DFT results

cubic wolfram (Im-3m, #229), step running along the [-111] direction on the (211) facet, no reconstruction, monolayer-high, from the (734) vicinal surface with 15.6 Å wide terraces / LDA on rescaled PBEsol geometries (remark: the same calculation in r2SCAN+rVV10 missed its lab check; not converged with the slab's thickness or the k-mesh) / step energy per repeat unit along the edge 192 meV / step energy per unit length 70.4 meV/Å
hexagonal cobalt metal (P6_3/mmc, #194), [1-210]-oriented step edge, as found on vicinal surfaces inclined toward (10-10), on the (10-11) face, monolayer-high step on the unreconstructed (40-43) vicinal surface, 17.0 Å wide terraces with closely spaced top two planes, PBEsol minimum-energy edge termination with 8-fold coordinated Co as its least coordinated atom / r2SCAN+rVV10 on rescaled PBEsol geometries (remark: this method missed its lab check; a single point with large forces left, so relaxing it would change the energy; depends on the convention for the terraces' area, here their perpendicular projection) / step energy per repeat unit along the edge 113 meV / step energy per unit length 45.7 meV/Å